Hg6STe5 in P3m1, neutral Te-on-Hg antisite (Te(Hg)) (site 3 of 6), 36-atom supercell by DFT-PBEsol => average nearest-neighbor outward relaxation at the defect site 0.041 Å, largest displacement of a host atom 0.243 Å
calcium thiogallate (CaGa2S4) in Cccm, neutral Ga-on-Ca antisite (Ga(Ca)), 28-atom supercell by DFT-PBEsol => average nearest-neighbor outward relaxation at the defect site -0.040 Å, largest displacement of a host atom 0.053 Å
Sc-Li-Sn compound ScLiSn in F-43m, neutral missing Sc atom (V(Sc)), 24-atom supercell by DFT-PBE => average nearest-neighbor outward relaxation at the defect site -0.863 Å, largest displacement of a host atom 0.863 Å
MgZnSn2O6 in R3, neutral Sn vacancy (site 2 of 2), 40-atom cell by DFT-PBE => average nearest-neighbor outward relaxation at the defect site 0.240 Å, largest displacement of a host atom 0.493 Å
GeSi3 in R3, neutral missing Si atom (V(Si)) (site 3 of 5), 24-atom supercell by DFT-PBEsol => average nearest-neighbor outward relaxation at the defect site -0.370 Å, largest displacement of a host atom 0.441 Å
magnesium oxide (MgO) in Fm-3m, neutral missing Mg atom (V(Mg)), 32-atom supercell by DFT-PBE => average nearest-neighbor outward relaxation at the defect site 0.102 Å, largest displacement of a host atom 0.102 Å
Co2ZrSi2 (cobalt zirconium silicide) in I4/mmm, neutral Zr-on-Co antisite (Zr(Co)), 25-atom supercell by DFT-PBEsol => average nearest-neighbor outward relaxation at the defect site 0.243 Å, largest displacement of a host atom 0.246 Å
SnGeO4 in Pmn21, neutral Sn vacancy, 24-atom cell by DFT-PBEsol => average nearest-neighbor outward relaxation at the defect site 0.036 Å, largest displacement of a host atom 0.327 Å
ZnSiAsSb in R3m, neutral Si-on-As antisite (Si(As)), 28-atom supercell by DFT-PBEsol => average nearest-neighbor outward relaxation at the defect site -0.056 Å, largest displacement of a host atom 0.069 Å
In3P2As in I-4m2, neutral P-on-As antisite (P(As)), 30-atom supercell by DFT-PBEsol => average nearest-neighbor outward relaxation at the defect site -0.063 Å, largest displacement of a host atom 0.064 Å
Sc3BiO6 (scandium bismuth oxide) in R3, neutral Sc-on-Bi antisite (Sc(Bi)), 40-atom supercell by DFT-PBEsol => average nearest-neighbor outward relaxation at the defect site -0.173 Å, largest displacement of a host atom 0.283 Å
SnSi5C6 in P3m1, neutral missing C atom (V(C)) (site 3 of 6), 36-atom supercell by DFT-PBE => average nearest-neighbor outward relaxation at the defect site -0.021 Å, largest displacement of a host atom 0.185 Å
pyrite-type platinum dibismuthide in Pa-3, neutral missing Bi atom (V(Bi)), 24-atom supercell by DFT-PBEsol => average nearest-neighbor outward relaxation at the defect site -0.067 Å, largest displacement of a host atom 0.400 Å
SnCuPF in P4/mmm, neutral missing P atom (V(P)), 32-atom supercell by DFT-PBE => average nearest-neighbor outward relaxation at the defect site 0.150 Å, largest displacement of a host atom 1.189 Å
Li2TaNbO6 (lithium tantalum niobium oxide) in R3, neutral missing Ta atom (V(Ta)), 40-atom supercell by DFT-PBEsol => average nearest-neighbor outward relaxation at the defect site 0.324 Å, largest displacement of a host atom 0.531 Å
L12 LaPd3 in Pm-3m, neutral La vacancy, 32-atom cell by DFT (r2SCAN) => average nearest-neighbor outward relaxation at the defect site -0.104 Å, largest displacement of a host atom 0.104 Å
manganese disulfide (MnS2) in Pa-3, neutral missing Mn atom (V(Mn)), 24-atom supercell by DFT-PBEsol => average nearest-neighbor outward relaxation at the defect site 0.085 Å, largest displacement of a host atom 0.085 Å
NbS2 in P63/mmc, neutral S vacancy, 24-atom cell by PBE+D3(BJ) => average nearest-neighbor outward relaxation at the defect site 0.154 Å, largest displacement of a host atom 0.372 Å
silicon (Si) in I4_1/amd, neutral Si vacancy (V(Si)), -0.8% biaxial strain in the (001) plane, 32-atom supercell by DFT-PBEsol => average nearest-neighbor outward relaxation at the defect site -0.342 Å, largest displacement of a host atom 0.484 Å
Al3PAs2 in Cc, neutral Al vacancy (site 2 of 3), 36-atom cell by DFT-PBEsol => average nearest-neighbor outward relaxation at the defect site -0.166 Å, largest displacement of a host atom 0.261 Å
WMo3Se8 (tungsten molybdenum selenide) in Pmm2, neutral missing Se atom (V(Se)) (site 4 of 4), 24-atom supercell by PBE+D3(BJ) => average nearest-neighbor outward relaxation at the defect site -0.067 Å, largest displacement of a host atom 0.083 Å
Al2PAs in R3m, neutral Al vacancy (next to 1 As and 3 P), 28-atom cell by DFT-PBEsol => average nearest-neighbor outward relaxation at the defect site -0.117 Å, largest displacement of a host atom 0.296 Å
KSbP2S7 in C2, neutral Sb-on-S antisite (Sb(S)) (site 1 of 4), 33-atom supercell by DFT-PBE => average nearest-neighbor outward relaxation at the defect site 0.015 Å, largest displacement of a host atom 0.446 Å
TaFeSb (tantalum iron antimonide) in I-4m2, neutral Ta-on-Fe antisite (Ta(Fe)), biaxially strained by -0.5% in the (001) plane (ordered-cell indices), supercell of 24 atoms by DFT-PBEsol => average nearest-neighbor outward relaxation at the defect site 0.107 Å, largest displacement of a host atom 0.137 Å